{"formula": "hydroxylated m-HfO2(-111) surface (OH coverage: 2.3 nm⁻² terminal, 2.3 nm⁻² bridging)", "case": "band of the bend of OH bonded to two Hf (the higher in wavenumber of 2 such; one mode per cell) at the reacting site before the step O-H* + GaEt3 → O-GaEt2* + C2H6, 1.3 nm² per periodic cell", "xc": "GGA-PBEsol", "remark": "not checked against measurements; rough, from few k-points", "infrared intensity (per cell, summed over both in-plane directions) [km/mol]": 120}
{"formula": "otherwise H-saturated Si(110) surface", "case": "band of the antisymmetric deformation of GeH3 bonded to Ge (mixed with the antisymmetric deformation of GeH3 bonded to Si; 2 modes per cell) at the reacting site after the step Ge2H6(g) → GeH3* + GeH3* (at two bonded surface atoms (bare Si and bare Ge)), 1.3 nm² per periodic cell", "xc": "r2SCAN+rVV10", "remark": "not checked against measurements; the product may have lower forms", "infrared intensity (per cell, field normal to the surface) [km/mol]": 0.6}
{"formula": "α-cristobalite SiO2(101) with 4.9 single silanols per nm²", "case": "band of the bend of OH bonded to Hf and Si (the higher in wavenumber of 2 such; one mode per cell) at the reacting site after the step B-O-H* + Hf(NMe2)4 → B-O-Hf(NMe2)3* + HNMe2 (earlier: BCl3 binds at O-H and loses Cl as HCl, then H2O replaces the grafted group's Cl with OH, releasing HCl (twice)), 1.6 nm² cell", "xc": "r2SCAN+rVV10", "remark": "not checked against measurements; the product may have lower forms", "infrared intensity (per cell, field normal to the surface) [km/mol]": 36}
{"formula": "OH-terminated amorphous InGaZnO4 (6.9 OH nm⁻²)", "case": "band of the bend of OH bonded to In and Zn (the higher in wavenumber of 2 such; one mode per cell) at the reacting site before the step O-H* + O-SiH2(NEt2)* → (O)2SiH2* + HNEt2 (earlier: SiH2(NEt2)2 binds at O-H and loses NEt2 as HNEt2), 1.2 nm² per periodic cell", "xc": "r2SCAN+rVV10", "remark": "not checked against measurements; one small patch, and a learned potential made the glass", "infrared intensity (per cell, field normal to the surface) [km/mol]": 0.0}